Crystal; Space group; Theory; Result
Ti3Ni4Ga2; P-3m1; r²SCAN; "mass density 7.44 g cm⁻³; formation energy ΔEcp relative to the most competing phases 35 meV per atom; cohesive energy 4.76 eV/atom; Fermi-level density of states 0.71 per eV per atom"
Sr3Ir; R-3; r2SCAN+rVV10; "mass density 4.47 g cm⁻³; cohesive energy 3.43 eV/atom; Fermi-level density of states 0.61 per eV per atom"
simonite (TlHgAs3S6); -; HSE06; calculated bandgap energy 2.3 eV
Mg6TiO8; Fm-3m; the study of doping limits (r2SCAN, against HSE06's band edges); "EC − EF at the n-type doping limit 0.399 eV; VBM-referenced Fermi energy at the hole-doping limit 2.41 eV"